According to PET-OMat-S (machine-learned potential), Al3GaAs2Sb2 (P3m1) (shear strain of +1.12% between the [0001] and [11-20] directions) has a lowest optical phonon at the zone centre (negative if imaginary) of 40.93 cm⁻¹. According to hybrid DFT (HSE06), Al2GaMn (I4/mmm) (remark: doubtful) has a lowest optical phonon at the zone centre (negative if imaginary) of 136.0 cm⁻¹. At the HSEsol level, ScGaLi2O4 (I-4) shows a lowest optical phonon at the zone centre (negative if imaginary) of 213.7 cm⁻¹. According to DFT (r2SCAN), ZnRh5 (P4/mmm) (+1.6% biaxial strain parallel to (001)) has a lowest optical phonon at the zone centre (negative if imaginary) of 91.54 cm⁻¹. According to rev-vdW-DF2, PtSr4 (P2/m) has a lowest optical phonon at the zone centre (negative if imaginary) of 39.51 cm⁻¹. At the Stillinger-Weber (force field) level, Cd2ZnSe3 (P3m1) (-1% uniaxial strain parallel to [0001]) shows a lowest optical phonon at the zone centre (negative if imaginary) of 32.14 cm⁻¹. At the DFT (PBEsol) level, ZnCdMg2O4 (I-42m) shows a lowest optical phonon at the zone centre (negative if imaginary) of 123.9 cm⁻¹. At the SevenNet-0 (machine-learned potential) level, InCu4Pd (F-43m) shows a lowest optical phonon at the zone centre (negative if imaginary) of 43.38 cm⁻¹. According to SevenNet-0 (machine-learned potential), Al5N3O3 (Pmm2) has a lowest optical phonon at the zone centre (negative if imaginary) of 106.1 cm⁻¹. According to hybrid DFT (HSE06), Sn3Ba2O8 (C2/m) (-0.75% biaxial strain parallel to (001)) has a lowest optical phonon at the zone centre (negative if imaginary) of 95.93 cm⁻¹. At the PET-OMat-S (machine-learned potential) level, V2C (P-31m) shows a lowest optical phonon at the zone centre (negative if imaginary) of 162.0 cm⁻¹. According to DFT (PBEsol), AuRbO2 (C2/m) has a lowest optical phonon at the zone centre (negative if imaginary) of 62.60 cm⁻¹, a mean electronic relative permittivity of 4.222, an onset of strong absorption (10 per μm) of 3.312 eV, a reflectance at 589 nm of 17.01 %, a refractive index at 589 nm of 2.403 and an extinction coefficient at 589 nm of 0.022. According to DFT-LDA, InCu2Mg (Fm-3m) has a lowest optical phonon at the zone centre (negative if imaginary) of 108.8 cm⁻¹. At the CHGNet 0.3.0+D3(BJ) (machine-learned potential) level, cubic CaSiO3 perovskite (Pm-3m) (+1.5% biaxial strain parallel to (110)) shows a lowest optical phonon at the zone centre (negative if imaginary) of 115.7 cm⁻¹. At the DFT (PBEsol) level, Li2BaP2 (I4/mmm) shows a lowest optical phonon at the zone centre (negative if imaginary) of 102.3 cm⁻¹. According to BEEF-vdW, LaFBrI (R3m) has a lowest optical phonon at the zone centre (negative if imaginary) of 68.73 cm⁻¹. According to DFT-LDA, CsH2P (Cm) has a lowest optical phonon at the zone centre (negative if imaginary) of 81.32 cm⁻¹. According to PET-OMAD-S (machine-learned potential), Sn2Pd (Fm-3m) has a lowest optical phonon at the zone centre (negative if imaginary) of 129.8 cm⁻¹. According to DFT (PBEsol), Ba2SrRuS6 (I4/m) has a lowest optical phonon at the zone centre (negative if imaginary) of -112.3 cm⁻¹. According to PET-OMat-S (machine-learned potential), Ni3Ca2 (P-3m1) (same cell size and shape as Sr2Ni3) has a lowest optical phonon at the zone centre (negative if imaginary) of 84.52 cm⁻¹. According to DFT (r2SCAN), AlGaInAs3 (Cc) (same cell size and shape as InGaAlP3) has a lowest optical phonon at the zone centre (negative if imaginary) of 43.67 cm⁻¹, a mean electronic relative permittivity of 9.605 and a long-wavelength refractive index (mean over directions) of 3.099. At the DFT (r2SCAN) level, In3NP2 (C222) shows a lowest optical phonon at the zone centre (negative if imaginary) of 65.41 cm⁻¹. At the DFT (PBEsol) level, Cd2Ba4Sb3P (Cm) shows a lowest optical phonon at the zone centre (negative if imaginary) of 39.26 cm⁻¹. At the DFT (r2SCAN) level, Ru4PtNi (Cmmm) (on the lattice of Fe4PtNi) shows a lowest optical phonon at the zone centre (negative if imaginary) of 142.5 cm⁻¹.